Simulation summary

ScNb11N20 (20-1) surface in Pm, no. 6 by r2SCAN → γ_surf 0.86 J/m^2
Zr2GeSeS4 (11-20) surface in P3m1, no. 156 by r2SCAN → γ_surf 0.70 J/m^2
NbV3Re4 in I4/mmm, (114) surface by r2SCAN → γ_surf 3.34 J/m^2
TiOI2 in Cmc21, (110) surface by r2SCAN (remark: perhaps lowered by a distortion) → γ_surf 0.01 J/m^2
ReAu5Bi3Sb3As6 in P-3, (10-12) surface by r2SCAN (remark: perhaps lowered by a distortion) → γ_surf 0.42 J/m^2
alpha-Bi2Ti4O11 (100) surface by r2SCAN → γ_surf 0.71 J/m^2
ZnMoN2 (10-12) surface in P6_3mc, no. 186 by r2SCAN → γ_surf 2.20 J/m^2
Li3Ti3Mo4Si4N16 in P3m1, (0001) surface by r2SCAN → γ_surf 0.04 J/m^2
NdCoSi (001) surface in P4/nmm, no. 129, spin-paired calculation by r2SCAN+rVV10 → γ_surf 0.65 J/m^2
ordered In0.0625Ga0.9375As (10-13) surface in P3m1, no. 156 by r2SCAN → γ_surf 0.77 J/m^2
Ni2PtGa3 in P212121, (001) surface, no spin by r2SCAN → γ_surf 1.35 J/m^2
WHg7As7P6 (01-15) surface in R3, no. 146 by r2SCAN+rVV10 (remark: perhaps lowered by a distortion) → γ_surf 0.32 J/m^2
OI-HfO2 (011) surface by r2SCAN → γ_surf 1.68 J/m^2
K6LiAl3Ge2O12 in P1, (111) surface by r2SCAN (remark: perhaps lowered by a distortion) → γ_surf 0.85 J/m^2
K2Mo2O7 (1-10) surface in P-1, no. 2 by PBEsol → γ_surf 0.24 J/m^2
Cs2PtZn (21-30) surface in P-3m1, no. 164 by r2SCAN+rVV10 (remark: perhaps lowered by a distortion) → γ_surf 0.30 J/m^2